Computed values

Compound; Symmetry; Case; experimental value; Functional; Remark; Result
hcp silver; -; (10-10) plane strained biaxially by +2.4%; -; optB88-vdW; doubtful; strain energy E_s 9.018 meV per atom
LuRu2Si2; I4/mmm; -; -; PBEsol; without LO-TO splitting; highest optical phonon frequency at Γ 432 cm⁻¹
CaCo₂Ga₃Al₆; P6/mmm, hexagonal; -; -; PBE; -; mean atomic volume 17.4 Å^3/atom
tungsten diphosphide; Cmc2₁, orthorhombic; -1% [010] uniaxial strain; -; PET-MAD-S 1.6 (machine-learned potential); -; "strain energy E_s 1.626 meV per atom; σ_uniaxial (tensile > 0) -3.484 GPa"
GaAlP2; Cm; -0.75% uniaxial strain along [010]; -; SevenNet-0 (machine-learned potential); -; "strain energy E_s 0.289 meV per atom; σ_uniaxial (tensile > 0) -0.602 GPa"
In₄GaBN₆; Cm, monoclinic; -; -; r2SCAN; -; hole effective mass (harmonic mean over directions) 0.293 m₀
CoPt2Cu; R3m; -; -; PET-OMat-S (machine-learned potential); -; K_0 199 GPa
B2 NiTi; Pm-3m, cubic; -; -; PBEsol; -; "electronic density of states near the Fermi level (within about 0.2 eV) 1.375 states/eV per atom; average electron speed at the Fermi level 3.453 10⁵ m/s; energy per atom referenced to the P21/m structure 49.86 meV per atom"
NaAgO; F-43m, cubic; (001) plane strained biaxially by -2%; -; PBE0; -; calculated direct band gap 0.819 eV
Ca₂Mg₂OF₆; Pmmn, orthorhombic; (001) plane strained biaxially by -2%; -; PBEsol; -; mean atomic volume 12.0 Å^3/atom
WCrO₆; P4mm, tetragonal; -; -; LDA+U; doubtful: it relaxed to a cell whose proportions differ from the given one's by over 8%; mean atomic volume 12.7 Å^3/atom
WAsBr; -; sheet, +2% biaxial strain in its plane; -; rev-vdW-DF2; -; lowest optical phonon frequency at Γ (imaginary shown as negative) 131.3 cm⁻¹
Zn2SeTe; P3m1; -; -; PBE; -; mean atomic volume 26.6 Å^3/atom
Lu₂Zr₂O₇ pyrochlore; -; -; -; PBEsol; -; "calculated density 7.726 g cm⁻³; mean nearest-neighbor separation 2.116 Å; length of lattice vector a 10.35 Å; mean Lu-site bond distance (CN = 8) 2.392 Å"
SnBi₂Te₄; -; two-dimensional (2D) nanosheet, lattice parameters set to GeBi₂Te₄ values; -; PBEsol; without LO-TO splitting; highest optical phonon frequency at Γ 151 cm⁻¹
tungsten dioxide; R3m, rhombohedral; -; WO2 (monoclinic, P21/c): density 10.82 g/cm³ (X-ray density); rVV10; -; "calculated density 10.21 g cm⁻³; mean nearest-neighbor separation 2.066 Å; length of lattice vector a 2.859 Å; c 14.88 Å; mean O-site bond distance (CN = 3) 2.066 Å"
CsCl-type LaHg; Pm-3m, cubic; (001) plane strained biaxially by +1.5%; -; WC; -; "electronic density of states near the Fermi level (within about 0.2 eV) 1.450 states/eV per atom; average electron speed at the Fermi level 3.138 10⁵ m/s"
PbSi2CGe2; P3m1; -0.8% biaxial strain in the (0001) plane; -; rVV10; -; "electronic density of states near the Fermi level (within about 0.2 eV) 0.270 states/eV per atom; strain energy E_s 1.371 meV per atom; mean biaxial stress (tension positive) -1.315 GPa"
LiTaN₂; R-3m, rhombohedral; -; -; TPSS; -; hole effective mass (harmonic mean over directions) 0.354 m₀
RhCu; Pmma; -1.2% uniaxial strain along [010]; -; PBEsol; -; magnetic moment 0.34 Bohr magnetons per atom
SrSc2TiO6; P4/mmm; -; -; MACE-MPA-0 (machine-learned potential); -; mean atomic volume 12.9 Å^3/atom
Sc₂Ge₂Te₅; P-3m1, trigonal; -; -; rev-vdW-DF2; -; hole effective mass (harmonic mean over directions) 0.672 m₀
LaMnZn₂; P4/mmm, tetragonal; ↑↓↑↓ spin stacking of (001) planes; -; PBEsol; -; mean atomic volume 18.4 Å^3/atom
Co₃NiSiGe; Pm, monoclinic; -; -; LDA; -; "electronic density of states near the Fermi level (within about 0.4 eV) 0.978 states/eV per atom; spin polarisation in the vicinity of the Fermi level -12.45 %; highest spin magnetic moment among all atomic sites 0.369 μB"
SnSi4C5; Imm2; +0.5% biaxial strain in the (001) plane; -; LDA; doubtful; electron band mass 0.30 m₀
geikielite (magnesium titanate); R-3, rhombohedral; pressurized to 10 GPa; -; PBEsol; -; relative change in volume ΔV/V_0 -5.050 %
Ir₂Pd; I4/mmm, tetragonal; -; -; SCAN; -; mean atomic volume 14.0 Å^3/atom
TiReS₄; -; two-dimensional (2D) nanosheet; -; PBEsol; -; electronic density of states near the Fermi level (within about 0.2 eV) 0.318 states/eV per atom
PHF₂; P2₁2₁2₁, orthorhombic; -; -; LDA; -; mean atomic volume 10.8 Å^3/atom
ordered W₀.₅Mo₀.₅S₂; -; two-dimensional (2D) nanosheet, ε = +3.2% along the shortest lattice translation, zero transverse strain; -; PBEsol; -; calculated energy band gap 1.53 eV
germanium phosphide; -; two-dimensional (2D) nanosheet, both in-plane lattice constants changed by +2.25%; -; PET-OMAD-S (machine-learned potential); -; lowest optical phonon frequency at Γ (imaginary shown as negative) 61.11 cm⁻¹
YTiAl₂O₆; I-42m, tetragonal; lattice parameters set to YLuAl₂O₆ values; -; PBE; -; "mean nearest-neighbor separation 1.974 Å; mean Ti-site bond distance (CN = 4) 2.154 Å"